Calculated properties

Calculations on an O atom (bonded to 4 Hf at 2.12 to 2.21 Å; 2.6 Å from the defect's centre; 4.2 Å into the monoclinic HfO2(010) from the electrode's outer plane) at N on O's site (4.5 Å into the monoclinic HfO2(010) from the electrode's outer plane) in a stack of monoclinic HfO2(010) between Mo(110) electrodes with 5.6 more O per nm² with LAK ΔSCF on r²SCAN geometries (remark: atoms' shifts narrowly missed their lab check; one small model of the interface; the shift's zero is unsure by a few tenths of an eV) yield a core-level O 1s binding-energy shift (relative to the mean line 3 to 5.5 Å from the metal in the monoclinic HfO2(010) without the defect) of 0.09 eV.

Calculations on a hafnium-site vacancy next to a hydrogen interstitial defect in monoclinic HfO2 (P2_1/c) (total magnetization (μB): 1 for q = 0, 0 for q = -1) with DFT (r2SCAN) yield a mass-weighted displacement ΔQ between the charge states (0/-1) of 4.08 amu^½ Å and a largest displacement of an atom between the charge states (0/-1) of 0.30 Å.

Calculations on h-BN-like ZnS with 33.3% Mg substitution on the cation sublattice, layers constrained to be planar (fully relaxed Zn32Mg16S48 supercell, one special quasi-random structure) with DFT-PBEsol (remark: not checked against measurements) yield an energy relative to the wurtzite phase of 235.3 meV per formula unit.

With DFT-PBEsol, we obtain for the band of the umbrella of CH3 bonded to Si (3 modes per cell) at the reacting site before the step O-SiMe3* + BCl3 → O-BCl2* + SiMe3Cl (earlier: SiMe3(NMe2) binds at O-H and loses NMe2 as HNMe2) on α-cristobalite SiO2(101) slab bearing 4.9 single silanols (≡Si-OH) per square nanometer of surface (1.6 nm² surface cell) (remark: such values missed their lab check in r2SCAN+rVV10) a harmonic wavenumber (intensity-weighted mean) of 1216 cm-1.

Calculations on the first intermediate in the cleavage of the Ge–Si bond of the SiGe cluster model Ge(SiH3)(OH)2-SiH3 by OH⁻ in water (no further explicit waters, etchant at 1 mol/L, associative path; at this point: adduct) with B3LYP-D4/C-PCM yield a Ge-Si distance (bond to the leaving group) of 2.405 Å.

Calculations on Al(C2H5)I2 adsorbed on Al-terminated D023-ZrAl3(110) with optB88-vdW//rev-vdW-DF2 (remark: the same calculation in rev-vdW-DF2 missed its lab check on binding energies; some starts fell apart, so it may be short-lived) yield a harmonic free energy of adsorption at 10 Pa (200 °C) of -0.77 eV, a harmonic free energy of adsorption at 10 Pa (300 °C) of -0.49 eV and a harmonic free energy of adsorption at 10 Pa (400 °C) of -0.21 eV.

With rev-vdW-DF2, we obtain for the band of the antisymmetric C-H stretch of CH3 bonded to Si (6 modes per cell) at the reacting site after the step O-H* + SiMe3(NMe2) → O-SiMe3* + HNMe2 on amorphous InGaZnO4 surface carrying 6.9 × 10¹⁴ OH/cm² (1.2 nm² surface cell) (remark: not checked against measurements; one small patch, and a learned potential made the glass; the product may have lower forms) an infrared intensity (per cell, field normal to the surface) of 13 km/mol.

Calculations on polar orthorhombic (Pca21) HfO2 with Sc on 6.25% of the cation sites and compensating vacancies on 1.56% of the O sites ((111) film at 0% biaxial strain, one quasi-random Hf30Sc2O63 cell, uniform polarization reversal with oxygen crossing the cation planes, through Pbcm) with r²SCAN+rVV10 yield a mean travel of the anions relative to the cations of 0.700 Å and an effective charge of an anion over its travel of -2.03 e.

With PBE0-D3(BJ)//ωB97X-D3(BJ), we obtain for the reactant complex of the gas-phase abstraction Ru(CH2CHCHCH2)(PhEt) + O → Ru(cyclo[C(CH2CH2)CHCHCHCHCH])(CH2CHCHCH2) + OH (triplet; PhEt: ethylbenzene) (remark: not checked against measurements) an enthalpy at 298 K relative to the separated reactants of -212.1 kJ/mol.

Calculations on N on O's site near the interface of amorphous Al2O3 on amorphous InGa3Zn2O8 (0.2 Å into the amorphous InGa3Zn2O8 from interface 1, at a site bonded to 1 Al + 1 Ga + 1 Zn) with HISS (remark: one site in one model; a nearby site is lower; a lower state of another sort isn't counted; includes a wider rearrangement of the stack; not converged with the cell's size; the same calculation in HSE06 missed its lab check) yield an effective correlation energy U (charge +3) of 0.41 eV and an effective correlation energy U (charge +2) of 0.74 eV.

Calculations on a Zn atom (bonded to 5 O; 2.43 Å from the defect) at interstitial H (charge +1; as a hydroxyl; nearest metals Zn at 2.3 Å, Zn at 2.4 Å, Zn at 2.5 Å, Ga at 2.8 Å and Zn at 2.8 Å) in amorphous indium gallium zinc oxide with an atomic ratio of In:Ga:Zn = 1:3:6 with LAK on r²SCAN geometries (remark: such values missed their lab check; a learned potential made the glass) yield a quadrupole coupling C_Q of ⁶⁷Zn of -20.5 MHz.

With PBE0-D3(BJ)//ωB97X-D3(BJ), we obtain for the gas-phase dissociative ionization e⁻ + BMe2(Me-amd) → BMe2⁺ + Me-amd + 2 e⁻ (Me-amd: N,N'-dimethylacetamidinato) (remark: not checked against measurements) a thermochemical threshold energy at 0 K of 11.10 eV.